| compound | space group | case | method | remark | result |
|---|---|---|---|---|---|
| InScS₃ | P6₃/mmc | neutral vacant S site (4-fold site), calculated in a cell of 30 atoms | PBE | doubtful: the moment doesn't fit the electron count, so bands are partly filled on this k-mesh | total magnetization of the cell 0.670 μB; maximum spin magnetic moment on a single atom 0.044 μB |
| Ga2SeS | P-6m2 | neutral F interstitial, 32-atom cell | vdW-DF-cx | doubtful | total magnetization of the cell 0.148 μB; maximum spin magnetic moment on a single atom 0.023 μB |
| Zn₇InS₈ | P3m1 | mid pair | PBEsol | doubtful: the moment doesn't fit the electron count, so bands are partly filled on this k-mesh | total magnetization of the cell 1.071 μB; maximum spin magnetic moment on a single atom 0.108 μB |
| ordered W₀.₅Mo₀.₅Se₂ | P6̄m2 | Fe at the Mo position, site fraction 1/4 | rev-vdW-DF2 | - | total magnetization of the cell 2 μB; maximum spin magnetic moment on a single atom 1.881 μB |
| alpha-MoTe₂ | - | neutral Te self-interstitial, calculated in a cell of 24 atoms | r²SCAN+rVV10 | doubtful: the moment doesn't fit the electron count, so bands are partly filled on this k-mesh | total magnetization of the cell 1.006 μB; maximum spin magnetic moment on a single atom 0.248 μB |
| Na4MnFeCl8 | P2/m | Pb substituting for Na (7-fold site), 12.5% Pb | optB86b-vdW+U | - | total magnetization of the cell 17 μB; maximum spin magnetic moment on a single atom 4.608 μB |
| Ca₂Mg₄AsBi₃ | P3m1 | neutral vacant Bi site (site 3 of 3), calculated in a cell of 30 atoms | PBEsol | doubtful | total magnetization of the cell 0.499 μB; maximum spin magnetic moment on a single atom 0.015 μB |
| Ge2STe | Pm | Al substituting for Ge (2-fold site), under +0.8% of biaxial strain in the (001) plane (on the ordered crystal's own axes), 1 in 16 | HSE06 | doubtful | total magnetization of the cell 0.000 μB; maximum spin magnetic moment on a single atom 0.000 μB |
| TiSiO₄ | F4̄3m | neutral vacant Si site, calculated in a cell of 24 atoms | PBEsol+U | - | total magnetization of the cell 4 μB; maximum spin magnetic moment on a single atom 0.848 μB |
| In₄PAs₂Sb | R3m | Si at the Sb position, site fraction 1/4 | PBE | doubtful: the moment doesn't fit the electron count, so bands are partly filled on this k-mesh | total magnetization of the cell 0.630 μB; maximum spin magnetic moment on a single atom 0.053 μB |
| ZrO2 | Pca21 | neutral Zr vacancy, 24-atom cell | r2SCAN | - | total magnetization of the cell 4 μB; maximum spin magnetic moment on a single atom 0.852 μB |
| ZrSn3Se8 | P-3m1 | I substituting for Se (next to 3 Sn), 6.25% I | r²SCAN+D3(BJ) | doubtful | total magnetization of the cell 0.352 μB; maximum spin magnetic moment on a single atom 0.077 μB |
| Si₂GeO₆ | C2 | B at the Si position, site fraction 1/8 | vdW-DF-C09 | - | total magnetization of the cell 1 μB; maximum spin magnetic moment on a single atom 0.240 μB |
| zinc blende GeC | F4̄3m | P at the Ge position, site fraction 1/16 | PBEsol+D3(BJ) | doubtful | total magnetization of the cell 0.000 μB; maximum spin magnetic moment on a single atom 0.000 μB |
| GeSb₂STe₃ | - | neutral Sb-on-S antisite defect in a sheet, calculated in a cell of 28 atoms | PBEsol | doubtful | total magnetization of the cell 0.359 μB; maximum spin magnetic moment on a single atom 0.020 μB |
| LiAlH₄ | P4̄3m | Cd at the Al position, site fraction 1/8 | RPBE+D3 | - | total magnetization of the cell 0.999 μB; maximum spin magnetic moment on a single atom 0.081 μB |
| hexagonal graphite (C) | - | neutral vacancy (site 2 of 2), calculated in a cell of 36 atoms | LDA | doubtful: the moment doesn't fit the electron count, so bands are partly filled on this k-mesh | total magnetization of the cell 1.333 μB; maximum spin magnetic moment on a single atom 0.136 μB |
| MgO₂ | R3̄m | Sc at the Mg position, site fraction 1/8 | PBEsol | doubtful | total magnetization of the cell 0.250 μB; maximum spin magnetic moment on a single atom 0.029 μB |
| ordered Si₀.₅Ge₀.₅ | Pmma | Ta at the Si position, site fraction 1/16 | PBEsol | - | total magnetization of the cell 0.922 μB; maximum spin magnetic moment on a single atom 0.467 μB |
| Li₂TiSiO₅ | P4/nmm | Bi at the Ti position, site fraction 1/4 | r2SCAN | - | total magnetization of the cell 1 μB; maximum spin magnetic moment on a single atom 0.219 μB |
| ordered Ge₀.₂₅Si₀.₇₅ | P3m1 | In at the Si position (site 8 of 12), site fraction 1/48 | r2SCAN | doubtful: the moment doesn't fit the electron count, so bands are partly filled on this k-mesh | total magnetization of the cell 0.556 μB; maximum spin magnetic moment on a single atom 0.044 μB |
| Sr₂ZrTiO₆ | I4/m | neutral Zr-on-Sr antisite defect, calculated in a cell of 40 atoms | r²SCAN+D3(BJ)-ATM | - | total magnetization of the cell 2 μB; maximum spin magnetic moment on a single atom 0.518 μB |
| ordered Ca₂Si₀.₅Ge₀.₅ | P4/mmm | Bi at the Ge position, site fraction 1/4 | PBEsol | doubtful | total magnetization of the cell 0.133 μB; maximum spin magnetic moment on a single atom 0.001 μB |
| ordered Ga₀.₅Al₀.₅N | P3m1 | neutral Ga self-interstitial, calculated in a cell of 36 atoms | PW91 | doubtful: the moment doesn't fit the electron count, so bands are partly filled on this k-mesh | total magnetization of the cell 0.512 μB; maximum spin magnetic moment on a single atom 0.070 μB |
| CuPt-type In₀.₅Al₀.₅P | - | neutral vacant In site, calculated in a cell of 28 atoms | PBE | doubtful: the moment doesn't fit the electron count, so bands are partly filled on this k-mesh | total magnetization of the cell 1.193 μB; maximum spin magnetic moment on a single atom 0.286 μB |
| β-Si₃N₄ | - | O at the N position (site 2 of 2), 4.17% O-doped | PBE | doubtful | total magnetization of the cell 0.423 μB; maximum spin magnetic moment on a single atom 0.020 μB |
| Be₃CdS₂Te₂ | R3m | neutral vacant Cd site, calculated in a cell of 32 atoms | WC | doubtful | total magnetization of the cell 0.208 μB; maximum spin magnetic moment on a single atom 0.060 μB |
| MgBe₄SSe₄ | Imm2 | Sb at the S position, site fraction 1/5 | r2SCAN | - | total magnetization of the cell 1 μB; maximum spin magnetic moment on a single atom 0.174 μB |
| rock-salt PbTe | Fm-3m | In substituting for Pb, 1 in 16 | PBEsol | doubtful | total magnetization of the cell 0.003 μB; maximum spin magnetic moment on a single atom 0.000 μB |
| calcite-type AlBO₃ | - | Sn at the Al position, site fraction 1/8 | r²SCAN+rVV10 | - | total magnetization of the cell 1 μB; maximum spin magnetic moment on a single atom 0.214 μB |
| ordered Cs₀.₅Rb₀.₅I | R3̄m | neutral vacant Rb site, calculated in a cell of 28 atoms | PBEsol0 | doubtful | total magnetization of the cell 1 μB |
| Cd3BeS3Se | R3m | As substituting for Se, 1 in 4 | PBEsol | doubtful | total magnetization of the cell 0.406 μB; maximum spin magnetic moment on a single atom 0.066 μB |